DFT results

HSE06 predicts that ordered Na$_{0.5}$Li$_{0.5}$BaH$_{3}$ in Fm$\bar{3}$m, #225 has a computed smallest direct band-gap energy E$_{g}$,dir of 3.15 eV and a computed band gap with SOC of 3.15 eV.

HSE06 gives Mn$_{5}$Cr$_{3}$O$_{16}$ in Cm, #8 a computed smallest direct band-gap energy E$_{g}$,dir of 2.12 eV.

HSE06 gives CaMgTi$_{2}$O$_{6}$ in C2/c, #15 a computed smallest direct band-gap energy E$_{g}$,dir of 5.79 eV and a computed band gap with SOC of 5.79 eV.

HSE06 gives BaSiP$_{2}$ in I$\bar{4}$2d, #122 a computed smallest direct band-gap energy E$_{g}$,dir of 1.41 eV and a computed band gap with SOC of 1.41 eV.

r²SCAN+U predicts that LiCrF$_{4}$ in I4$_{1}$md, #109 has a computed smallest direct band-gap energy E$_{g}$,dir of 3.50 eV.

HSE06 predicts that Li$_{4}$TlBr$_{5}$ in P3m1, #156 has a computed smallest direct band-gap energy E$_{g}$,dir of 3.45 eV, a computed band gap with SOC of 2.97 eV and a computed smallest same-k valence-to-conduction gap with SOC of 3.16 eV.

HSE06 gives Li2Tl2NpSe4 in C2/m a computed smallest direct band-gap energy E$_{g}$,dir of 2.14 eV.

GW (G₀W₀@r²SCAN) gives InGeSe$_{3}$ in P$\bar{3}$1m, #162 a computed smallest direct band-gap energy E$_{g}$,dir of 1.98 eV, a QP weight at the VBM of 0.77, a CBM quasiparticle weight Z of 0.79, a computed band gap with SOC of 1.57 eV and a computed smallest same-k valence-to-conduction gap with SOC of 1.87 eV.

r²SCAN+U+rVV10 predicts that CsCu$_{2}$TcBr$_{8}$ in C2/m, #12 has a computed smallest direct band-gap energy E$_{g}$,dir of 0.45 eV.

r2SCAN gives tetragonal ADA (NH$_{6}$AsO$_{4}$) a computed smallest direct band-gap energy E$_{g}$,dir of 5.17 eV.

HSE06 predicts that Al$_{4}$Sb$_{2}$O$_{9}$ in Pbam, #55 has a computed smallest direct band-gap energy E$_{g}$,dir of 4.23 eV, a computed band gap with SOC of 4.12 eV and a computed smallest same-k valence-to-conduction gap with SOC of 4.21 eV.

HSE06 gives NpH$_{3}$ in Cmc2$_{1}$, #36 a computed smallest direct band-gap energy E$_{g}$,dir of 1.34 eV.

r²SCAN+rVV10 predicts that C$_{12}$H$_{8}$ClNO$_{5}$S in P$\bar{1}$, #2 has a computed smallest direct band-gap energy E$_{g}$,dir of 2.39 eV.

r²SCAN+rVV10 gives Na2TlCl3 in Pmc21 a computed smallest direct band-gap energy E$_{g}$,dir of 4.06 eV and a computed band gap with SOC of 3.29 eV.

HSE06 gives CsRhTe2 in R-3m a computed smallest direct band-gap energy E$_{g}$,dir of 1.21 eV, a computed band gap with SOC of 0.85 eV and a computed smallest same-k valence-to-conduction gap with SOC of 1.12 eV.

HSE06 gives Ag$_{2}$SbPS$_{4}$ in Cm, #8 a computed smallest direct band-gap energy E$_{g}$,dir of 2.01 eV, a computed band gap with SOC of 1.90 eV and a computed smallest same-k valence-to-conduction gap with SOC of 1.97 eV.